At the DFT (r2SCAN) level, AuInGa2 [P4/mmm] (on the lattice of AuInSn2) (remark: without LO-TO splitting) shows a top zone-centre optical mode of 112 cm-1.
According to DFT (r2SCAN), Cd4SSe3 [Pm] (+1.6% biaxial strain in the (001) plane) has a lowest optical phonon frequency at Γ (imaginary shown as negative) of 36.71 cm-1.
In the lab, AuSn2 (ε, Pbca) shows a formation enthalpy of -42.43 kJ/mol (273 K). At the RPA@r2SCAN level, AuSn2 [R-3m] shows a ΔHf of -0.03 eV atom⁻¹.
According to PET-MAD-S 1.6 (machine-learned potential), K2NaIrH6 [Fm-3m] (under biaxial strain of -1.6% in the (110) plane) has a volume of 12.8 Å3/atom.
According to PET-MAD-S 1.6 (machine-learned potential), Ta3W5 [Im-3m] has a vL (polycrystal) of 4.094 km/s, a polycrystalline transverse sound velocity of 2.116 km/s and a Debye temperature from elastic constants of 276.4 K.
When unstrained CdSe (P63mc) is measured, a = 6.05 Å and the density is 5.74 g/cm³ (300 K). At the DFT (r2SCAN) level, wurtzite CdSe [P63mc] (-1% uniaxial strain along [1-100]) shows a length of lattice vector a of 4.316 Å, a lattice constant c of 7.100 Å, a D_calc of 5.508 g/cm³, a mean NN distance of 2.652 Å, a minimum first-shell distance around Cd of 2.652 Å and a largest Cd–ligand distance in the first coordination shell of 2.661 Å.
At the hybrid DFT (HSE06) level, ordered SrSe0.25Te0.75 [Cmmm] shows a calculated electronic band gap of 2.50 eV.
According to DFT-PBEsol, Li2SrSnTe3Se [Cm] has a reciprocal of the direction-averaged inverse hole effective mass of 0.482 m_e, a G_Hill of 12.33 GPa, a VRH-averaged elastic modulus E of 32.03 GPa, a highest Γ-point phonon frequency of the simulation cell of 325.8 cm-1, an energy of mixing ΔE_mix (reference states: Li2SrSnSe4 and Li2SrSnTe4, both in space group I-42m) of 7.574 meV/atom and a VRH Poisson's ratio of 0.299.
According to hybrid DFT (HSE06), Y3Pd2Al [P4/mmm] has a ΔHf of -0.85 eV atom⁻¹.
According to hybrid DFT (HSE06), PtRu3 [Pm-3m] (at the lattice parameters of PtCu3) has an average DOS within approximately ±0.2 eV of the Fermi level of 0.659 states/eV per atom and a Fermi-surface average of vF of 8.408 10⁵ m/s.
According to WC, Mg2ScCu [P4mm] (remark: doubtful: it includes the strain energy of another functional's geometry) has a ΔHf of -0.12 eV atom⁻¹.
According to DFT-PBEsol, ZrAuGa2 [P4/mmm] has a volume of 17.1 Å3/atom.
At the DFT-PBEsol level, BaMn2Bi2 [I4/mmm] (at 1 GPa) shows a volume of 26.6 Å3/atom.
At the r2SCAN+SOC level, La2PdCu [P4/mmm] shows a volume of 24.5 Å3/atom.
According to hybrid DFT (HSE06), Ta3Ir6Cu2Au [Immm] has an average DOS within approximately ±0.4 eV of the Fermi level of 0.342 states/eV per atom and an energy of mixing ΔE_mix (reference states: TaIr2Cu and TaIr2Au, both in space group I4/mmm) of 0.595 meV/atom.
At the r2SCAN+D3(BJ) level, YScGe2O7 [C2] shows a direction-averaged optical dielectric constant of 3.468 and a directionally averaged long-wavelength refractive index of 1.862.